{"formula": "ZrCd3", "sg": "Pm-3m", "xc": "LDA", "calculated electronic band gap [eV]": 0.00}
{"formula": "BaAlSi", "sg": "P-6m2", "xc": "vdW-DF2", "remark": "without LO-TO splitting", "highest phonon wavenumber at q = 0 (without LO–TO splitting) [cm^-1]": 382}
{"formula": "Rb5Cl4I", "sg": "P4/mmm", "case": "at 1 GPa", "xc": "PBE", "volume [A^3/atom]": 36.6}
{"formula": "PbSnO2", "sg": "Cmc21", "xc": "PBE+rVV10L", "harmonic average of the effective mass of holes over crystal directions [mₑ]": 1.552}
{"formula": "GeSi3C3Sn", "sg": "P3m1", "case": "+1.2% biaxial strain in the (11-20) plane", "xc": "PET-OMat-S (machine-learned potential)", "volume [A^3/atom]": 14.5}
{"formula": "YSc2N3", "sg": "P-3m1", "xc": "optB88-vdW", "remark": "doubtful: it includes the strain energy of another functional's geometry", "E_f [eV/atom]": -2.10}
{"formula": "Ta2Cu", "sg": "P4/mmm", "xc": "PBEsol", "electronic DOS in a window of about ±0.2 eV centered on the Fermi energy [states/eV per atom]": 0.595, "average electron speed at the Fermi level [10⁵ m/s]": 4.685, "shear modulus (VRH average) [GPa]": 52.66, "E_Hill [GPa]": 143.8, "stiffness matrix element C11 [GPa]": 253.6, "stiffness matrix element C12 [GPa]": 145.3}
{"formula": "Sr2ScNbO6", "sg": "P4/mmm", "xc": "MACE-MPA-0 (machine-learned potential)", "remark": "without LO-TO splitting", "highest phonon wavenumber at q = 0 (without LO–TO splitting) [cm^-1]": 759}
{"formula": "Ag3CuIn8", "sg": "C222", "xc": "PBE", "remark": "doubtful", "electronic DOS in a window of about ±0.4 eV centered on the Fermi energy [states/eV per atom]": 0.342}
{"formula": "LiBiO3", "sg": "R-3c", "xc": "revPBE", "volume [A^3/atom]": 13.3}
{"formula": "InBr", "case": "atomically thin sheet", "xc": "LDA", "remark": "without LO-TO splitting", "highest phonon wavenumber at q = 0 (without LO–TO splitting) [cm^-1]": 141}
{"formula": "MoSe2", "case": "atomically thin sheet, +3% biaxial strain in its plane", "xc": "GFN1-xTB (tight binding)", "strain energy [meV atom⁻¹]": 16.68, "average in-plane stress (tensile positive) [N/m]": 2.585}
{"formula": "Ag2CdPb", "sg": "Pmm2", "xc": "SevenNet-l3i5 (machine-learned potential)", "bulk modulus K [GPa]": 53}
{"formula": "TiTaNbSi6", "sg": "P2", "xc": "r2SCAN", "volume [A^3/atom]": 14.3}
{"formula": "MgZnTe2", "sg": "Cm", "xc": "r2SCAN", "electron effective mass [mₑ]": 0.17}
{"formula": "Ni2Zn2SbAs", "sg": "P4mm", "case": "-1.5% uniaxial strain along [001], other dimensions held", "xc": "PBEsol", "lowest zone-center optical phonon frequency (negative if imaginary) [cm^-1]": 92.61}
{"formula": "fcc Au", "experimental value": "bulk modulus = 180 GPa (fcc)", "xc": "r2SCAN", "bulk modulus K [GPa]": 155}
{"formula": "TiOCl", "case": "atomically thin sheet, +1.2% biaxial strain in its plane", "xc": "PBEsol", "vacuum work function [eV]": 5.20}
{"formula": "body-centered tetragonal Sn", "sg": "I4/mmm", "case": "-2.4% uniaxial strain along [100]", "experimental value": "unstrained Sn (α, Fd-3m): band gap = 0.0 eV (300 K)", "xc": "AM05", "calculated electronic band gap [eV]": 0.00}
{"formula": "ZrO2", "sg": "P42/nmc", "case": "at 7.5 GPa", "xc": "PBEsol", "remark": "doubtful", "harmonic average of the effective mass of holes over crystal directions [mₑ]": 1.104}
{"formula": "Nb4VC5", "sg": "R-3m", "xc": "PET-MAD-S 1.6 (machine-learned potential)", "volume [A^3/atom]": 10.9}
{"formula": "NaCuO", "sg": "I4/mmm", "case": "-4.5% biaxial strain in the (100) plane", "xc": "PBE", "electron effective mass [mₑ]": 0.59}
{"formula": "InGaN2", "sg": "P3m1", "xc": "LDA", "harmonic average of the effective mass of holes over crystal directions [mₑ]": 0.195}
{"formula": "VO2", "sg": "P42/mnm", "case": "on the lattice of SnO2", "xc": "LDA", "stiffness matrix element C44 [GPa]": 39.31, "maximum local spin moment [μ_B]": 1.113}
{"formula": "SbI3", "case": "atomically thin sheet, -1.6% biaxial strain in its plane", "xc": "HSE06@PBE", "calculated Eg (direct) [eV]": 2.991}
{"formula": "InGa5P6", "sg": "P3m1", "xc": "PBEsol", "E_f [eV/atom]": -0.34}
{"formula": "Mg2CdZnTe4", "sg": "Pm", "xc": "LDA", "harmonic average of the effective mass of holes over crystal directions [mₑ]": 0.227}
{"formula": "BrF3", "sg": "Cmc21", "xc": "r2SCAN", "electron effective mass [mₑ]": 1.44}
{"formula": "CdMgSSe", "sg": "P3m1", "xc": "PBEsol", "density [g/cm^3]": 4.050, "avg. NN distance rNN [Å]": 2.497, "unit-cell edge length a [Å]": 4.173, "length of lattice vector c [Å]": 6.737, "avg. NN distance at the Mg site (4 neighbors) [Å]": 2.526}
{"formula": "HfZrTiSiO8", "sg": "I-4m2", "case": "+1% biaxial strain in the (110) plane", "xc": "GW (G₀W₀@PBE)", "calculated electronic band gap [eV]": 5.76}
{"formula": "LiAgTa2O6", "sg": "R3", "xc": "PBEsol", "electron effective mass [mₑ]": 0.85}
{"formula": "Al3ScN4", "sg": "P-43m", "xc": "r2SCAN", "calculated electronic band gap [eV]": 3.75}